Computed values

Compound	Symmetry	Theory	Calculated minimum direct band gap [eV]
monoclinic SnSi2O6	C2/c	DFT-HSE06	5.40
tetragonal Bi2ZrO4Cl2	I4/mmm	DFT-HSE06	4.25